Calculated properties

Formula & Space group & Case & Method & Remark & E_surf [J/m2] \\
\hline
(10-10) Al3PdIr2Zr3 surface & No. 189 & 18.5 Å thick & hybrid DFT (HSE06) & doubtful: it includes the strain energy of another functional's geometry & 2.32 \\
(101) Ga2TiZr2 surface & No. 127 & 11.6 Å thick & SevenNet-0 (machine-learned potential) & - & 1.83 \\
(101) PtTe surface & No. 131 & 13.6 Å thick & HISS & doubtful: it includes the strain energy of another functional's geometry & 0.68 \\
(010) SnCuNb surface & No. 62 & 5.8 Å thick & DFT (PBEsol) & - & 1.77 \\
(001) NiScP surface & No. 62 & 7.0 Å thick & DFT (PBEsol) & - & 2.15 \\
(010) Sc4NS surface & No. 12 & 6.7 Å thick & hybrid DFT (HSE06) & doubtful: it includes the strain energy of another functional's geometry & 1.50 \\
CsSbF4 & C2 & (100) surface, 7.5 Å film & DFT (LDA) & - & 0.20 \\
Ag3Al & C2/c & (001) surface, 7.0 Å film & DFT (LDA) & doubtful: it includes the strain energy of another functional's geometry & 1.14 \\
MnCo3B2 & Fmm2 & (110) surface, 7.2 Å film & DFT (PBEsol) & - & 3.02 \\
CaCoNiSi2 & I-4m2 & (100) surface, 3.9 Å film & rMS-RPBEl & doubtful: it includes the strain energy of another functional's geometry & 1.53 \\
(100) Ga3RhSr surface & No. 107 & 10.8 Å thick & DFT (PBEsol) & - & 1.03 \\
CdSn4Te5 & I4 & (110) surface, 13.9 Å film & r²SCAN+SOC & doubtful: it includes the strain energy of another functional's geometry & 0.23 \\
(10-10) Sn2Ga3NiY3 surface & No. 189 & 12.4 Å thick & HSE03 & doubtful: it includes the strain energy of another functional's geometry & 0.85 \\
(001) AuSr2 surface & No. 58 & 9.0 Å thick & DFT (PBEsol) & - & 0.56 \\
ThPt2 & I4/mmm & (001) surface, 14.3 Å film & hybrid DFT (HSE06) & doubtful: it includes the strain energy of another functional's geometry & 1.15 \\
(100) In3PAs2 surface & No. 119 & 8.5 Å thick & r²SCAN+rVV10 & doubtful: it includes the strain energy of another functional's geometry & 0.72 \\
(100) Sn2InY2 surface & No. 127 & 7.7 Å thick & DFT (r2SCAN) & - & 0.75 \\
(11-20) ZnCd2MgSe4 surface & No. 156 & 8.4 Å thick & DFT (PBEsol) & - & 0.32 \\
CdZn4S2Se3 & R3m & (11-20) surface, 4.0 Å film & DFT (r2SCAN) & - & 0.35 \\
ZrPdIn2 & Cmcm & (110) surface, 8.1 Å film & DFT (r2SCAN) & - & 1.47 \\
(11-20) IrScBaO6 surface & No. 149 & 10.6 Å thick & r²SCAN+rVV10 & - & 0.77 \\
(110) CuNi2 surface & No. 15 & 10.7 Å thick & PET-OMat-S (machine-learned potential) & - & 2.11 \\
(001) HfYSb surface & No. 129 & 8.1 Å thick & DFT (r2SCAN) & - & 0.90 \\
(010) Pb3SSe2 surface & No. 11 & 4.3 Å thick & DFT (PBEsol) & - & 0.27 \\